DFT (PBEsol) run on CrIr3(0001) (P63/mmc), 6.4 Å thick film finished: γ_surf = 2.9 J/m^2
PET-OMat-S (machine-learned potential) run on Co5Pt6Cu(010) (Cmmm), 5.7 Å thick film finished: γ_surf = 2.3 J/m^2
DFT (r2SCAN) run on FeIr2Rh (I-4m2), (100) surface, 5.6 Å film finished: γ_surf = 2.8 J/m^2
PET-MAD-S 1.6 (machine-learned potential) run on ordered Ga0.5Al0.5Bi(11-20) (R3m), 6.7 Å thick film finished: γ_surf = 0.5 J/m^2
DFT-LDA run on BeHgS2(11-20) (R3m), 9.3 Å thick film (remark: doubtful: it includes the strain energy of another functional's geometry) finished: γ_surf = 0.4 J/m^2
HSEsol run on Zr5Zn(110) (P4/mmm), 8.9 Å thick film (remark: doubtful: it includes the strain energy of another functional's geometry) finished: γ_surf = 1.7 J/m^2
HSE03 run on ordered Ga0.2Al0.8P0.4Sb0.6(010) (Cm), 6.2 Å thick film (remark: doubtful: it includes the strain energy of another functional's geometry) finished: γ_surf = 0.7 J/m^2
PBEsol+SOC run on PtNi3(100) (I4/mmm), 3.6 Å thick film (remark: doubtful: it includes the strain energy of another functional's geometry) finished: γ_surf = 2.5 J/m^2
DFT-LDA run on KLiZnTe2(100) (C2/m), 18.0 Å thick film (remark: doubtful: it includes the strain energy of another functional's geometry) finished: γ_surf = 0.4 J/m^2
DFT (PBEsol) run on Sr3Ga4 (Immm), (100) surface, 8.6 Å film finished: γ_surf = 0.8 J/m^2
r2SCAN+D3(BJ)-ATM run on YPdAs (Pnma), (100) surface, 3.5 Å film finished: γ_surf = 1.5 J/m^2
HISS run on Ge6SiC (Cm), (010) surface, 7.5 Å film (remark: doubtful: it includes the strain energy of another functional's geometry) finished: γ_surf = 1.0 J/m^2